formula & symmetry & system & method & remark & result \\
\hline
surface reaction CH₃CHC(O)CCHCHC(ads) + O(ads) → CH₃CC(O)CCHCHC(ads) + OH(ads) on Ir(111) & - & - & rev-vdW-DF2 & - & C-H distance in the transition state (breaking bond) 1.35 Å; H-O distance in the transition state (forming bond) 1.24 Å; magnitude of the transition state's imaginary frequency (rigid slab) 1265 cm-1; net Bader charge on the adsorbate in the transition state -1.18 e; zero-point correction to the forward barrier -0.14 eV \\
a 3-atom Ta cluster on bare Si(100), with buckled dimers (p(2×2)) & - & lowest form found, unreacted with the surface & rev-vdW-DF2 & the same calculation in r2SCAN+rVV10 missed its lab check; may include a change of the surface itself; an atom lies within the surface; rests on an intact structure that is metastable against reacting with the surface; the flat form isn't level & binding energy per atom against isolated adatoms (positive if bound) 0.20 eV; energy to detach one atom as an isolated adatom 1.01 eV \\
the Al adatom on Al/Cu-terminated θ-CuAl2(101) & - & top atoms shifted to the lowest form found in the cut's own cell & r2SCAN & not checked against measurements; this form of the face wouldn't be stable in equilibrium & effective formation energy (against the bulk, stoichiometric crystal at 300 °C) 0.61 eV \\
β-Si3N4(0001) with 6.0 F and 6.0 NH per nm², after replacing 0.7 N per nm² by 3 F each & - & 1.50 nm² cell & HSE06//r²SCAN+rVV10 & a rebuilt layer, which a real surface needn't reach & highest occupied level of the slab's upper half (relative to vacuum) -7.14 eV; lowest unoccupied level of the slab's upper half (relative to vacuum) -1.08 eV \\
the gas-phase dissociative electron attachment e⁻ + Ta(NH2) → Ta⁻ + NH2 & - & - & ωB97M-V//ωB97X-D3(BJ) & not checked against measurements; an atom's spin-orbit lowering may be too small & thermochemical threshold energy at 0 K 4.08 eV \\
(Ga, Lu)-codoped w-AlN with Ga on 12.5% and Lu on 12.5% of cation sites & - & zero pressure, one Al₃₆Ga₆Lu₆N₄₈ SQS, single-domain state & r²SCAN+rVV10 & - & clamped-ion piezoelectric constant e33 -0.54 C/m²; internal-strain part of the piezoelectric constant e33 2.14 C/m²; clamped-ion elastic constant C33 427 GPa \\
low-density a-InGaZnO₄ (ρ = 5.53 g/cm³) & - & O atom (bonded to 2 In, 1 Ga and 1 Zn; 3.44 Å from the defect) at interstitial H (charge +1; as a hydroxyl; nearest metals Zn at 2.3 Å, Ga at 2.4 Å, Zn at 2.8 Å, Zn at 2.9 Å and Zn at 3.1 Å) & r2SCAN & such values missed their lab check; a learned potential made the glass & quadrupole coupling C_Q of ¹⁷O -2.29 MHz; field-gradient asymmetry η 0.36 \\
cubic Laves phase YAl₂ & - & single-crystalline, (110) top surface, in-plane current with I ⟂ [1-10], specularity parameter p = 0 at all surfaces & r²SCAN + a Boltzmann size-effect model & not checked against measurements; its bulk resistivity comes from a calculation that missed its lab check & thin-film resistivity at 295 K (5 nm thick) 47.9 μΩ cm; thin-film resistivity at 295 K (10 nm thick) 38.2 μΩ cm; thin-film resistivity at 295 K (20 nm thick) 32.9 μΩ cm \\
clean ruthenium (0001) surface & - & full inhibitor layer of hexanethiol (bound by HexSH → C6H13S* + ½ H2), grafting density 5.7 molecules/nm², 1.57 nm² simulation cell & r²SCAN+rVV10 & - & work function 2.72 eV \\
amorphous In-Ga-Zn-O (In:Ga:Zn = 5:1:3) & - & Zn atom (bonded to 4 O at 1.93 to 2.06 Å), melt-quench model no. 3, without defects & r2SCAN & such values missed their lab check; a learned potential made the glass & quadrupole coupling C_Q of ⁶⁷Zn 10.1 MHz; field-gradient asymmetry η 0.62 \\
reaction Si(CH3)2(N(C(CH3)(NCH3))(CH3))* → Me-amd* + Si(CH3)2* on Cu(111) & - & Me-amd: N,N'-dimethylacetamidinate & optB88-vdW//rev-vdW-DF2 & the same calculation in rev-vdW-DF2 missed its lab check & activation barrier from the adsorbed reactant 0.67 eV \\
dissociative electron capture by MoO₂(OH) in the gas phase giving MoO₂ + OH⁻ & - & - & ωB97M-V//ωB97X-D3(BJ) & not checked against measurements & thermochemical threshold energy at 0 K 3.15 eV \\
wurtzite cadmium monosulfide & P6₃mc & interstitial Si atom & DD-RSH-CAM & a further charge may be stable; a lower state may be missing; this method missed its lab check & lowest stable charge 0.00 e \\
amorphous indium gallium oxide with an atomic In:Ga ratio of 1:1 & - & Ga atom (bonded to 5 O; 3.76 Å from the defect) at interstitial H (charge -1; as H on metal; nearest metals Ga at 1.6 Å, In at 1.8 Å, Ga at 3.3 Å, In at 3.3 Å and In at 3.5 Å) & HSE06 on r²SCAN geometries & such values missed their lab check; a learned potential made the glass; usually not the lowest form at this charge; includes a lasting rearrangement of the glass & quadrupole coupling C_Q of ⁷¹Ga -21.0 MHz \\
gas-phase reaction AlHBr2 → AlBr + HBr & - & - & transition-state theory on ωB97M(2)//PBE0-D3(BJ) with Lindemann falloff & the same calculation in ωB97M-V missed its lab check on main-group rates & log10 of the rate constant in s⁻¹ (300 °C, in 100 Pa of N2) -13.1 \\
beryllium-doped HfO₂ in the polar Pca2_1 phase, Be on 3.12% of cation sites with compensating V_O on 1.56% of O sites & - & one Hf₃₁BeO₆₃ quasi-random supercell as a single-domain (001) film, equibiaxial strain of 0%, Voigt axes set with 1 on the long axis and 3 on the polarization vector counted from the fluorite structure & r²SCAN+rVV10 & not checked against measurements & elastic constant C11 378 GPa; elastic constant C22 391 GPa; elastic constant C33 378 GPa; elastic constant C23 124 GPa; elastic constant C13 113 GPa; elastic constant C12 148 GPa \\
4H-carborundum & - & substitutional Fe impurity at the C site, 4H polytype, quasi-cubic (k) C site, charge +2, 2 unpaired electrons, Fe relaxed off the site, no free-carrier scattering, 1e20 defects/cm³, 300 K, relaxation-time approximation & PBEsol (partly with r²SCAN force constants) + T-matrix and Boltzmann transport & the same calculation in r2SCAN missed its lab check on dopants that give free carriers; the defect's scattering is probably a little low; leaves out scattering by the defect's spin or reorientation; may not be converged in the phonon mesh; from a small supercell, whose images affect the defect strongly; rough, as it relaxed to another structure than r2SCAN's; that move may be an artifact of one k-point; sensitive to a small gap between the defect's levels & phonon frequency (below which 50% of the heat is carried) 2.0 THz; phonon mean free path (below which 50% of the heat is carried) 1600 nm \\
the gas-phase dissociative electron attachment e⁻ + GeH2F → GeHF⁻ + H & - & - & r²SCAN-D4//ωB97X-D3(BJ) & not checked against measurements & thermochemical threshold energy at 0 K 0.88 eV \\
silicon carbodiimide nitride & Aea2 & substitutional Na impurity at the C site & DD-RSH-CAM & this charge state isn't settled & distance from the Na atom to its nearest neighbour, N (charge -1) 2.26 Å; displacement of the Na atom from the lattice site (charge -1) 2.14 Å; distance from the Na atom to its nearest neighbour, N (charge -3) 2.28 Å; displacement of the Na atom from the lattice site (charge -3) 2.19 Å \\
amorphous In-Ga oxide (In:Ga = 1:5) & - & Ga atom (bonded to 5 O at 1.83 to 2.04 Å), defect-free, quenched sample 2 & LAK on r²SCAN geometries & such values missed their lab check; a learned potential made the glass & quadrupole coupling C_Q of ⁷¹Ga -17.8 MHz \\
vanadium metal & Im-3m & migration of the O interstitial, at 1 bar O₂, assuming a dilute solution and no compound formation & r²SCAN + harmonic transition-state theory & this method missed its lab check on diffusivities; run without spin, though r2SCAN would give the crystal moments; beyond the dilute limit, so only a formal value & log10 of the permeability in atoms/(m s) (100 °C) 64.7; log10 of the permeability in atoms/(m s) (400 °C) 43.8; log10 of the permeability in atoms/(m s) (800 °C) 34.2 \\
zirconium trialuminide & Pm-3m & Al-on-Zr antisite defect & PBEsol + defect scattering theory & not checked against measurements & residual resistivity in the dilute limit 13.0 μΩ cm per at.% \\
amorphous In-Ga-Zn oxide (In:Ga:Zn = 3:1:1) & - & In atom (bonded to 6 O at 2.02 to 2.47 Å), defect-free, quenched sample 1 & HSE06 on r²SCAN geometries & such values missed their lab check, which had only other elements; a learned potential made the glass & quadrupole coupling C_Q of ¹¹⁵In -432 MHz \\
OsLaSi₃ & I4mm & structure optimized with r2SCAN & PBEsol + Boltzmann transport with a constant mean free path & the same calculation in r2SCAN missed its lab check & apparent carrier density from the size of the mean Hall coefficient at 295 K 4.87 ×10²² cm⁻³; Hall mobility at 295 K per nm of mean free path 0.728 cm²/(V s) \\